First-principles data

Within HSE06, Cs2 S4 Si1 Zn1 (Imm2, orthorhombic) is found to have a volume of 32 Å³/atom.